Simulation summary

formula	space group	system	method	remark	result
Cr2InCl6	P-31m	-	PET-OMat-S (machine-learned potential)	-	ΔHf -1.19 eV atom⁻¹
SrCoAsO6	P312	neutral F interstitial, 27-atom cell, from the pure elements	r²SCAN+rVV10	-	formation enthalpy -1.57 eV
Ag25Ge2	I4/mmm	middle pair	DFT-HSE06	doubtful: it includes the strain energy of another functional's geometry	energy of the pair relative to the two isolated defects 0.184 eV
RuPd2O6	P-31m	-	r²SCAN+rVV10+SOC	-	computed band gap Eg 0.00 eV